Computed values

HfNb₄Sb₄ (space group #87) / r2SCAN meta-GGA / formation energy per atom: -0.37 eV per atom
Ca₆MgAl (space group #139) / r2SCAN meta-GGA / formation energy per atom: -0.07 eV per atom
MgFe₂SbO₆ (space group #1) / r²SCAN+U / formation energy per atom: -1.93 eV per atom
Cr₆C₂N (space group #162) / r2SCAN meta-GGA / formation energy per atom: -0.12 eV per atom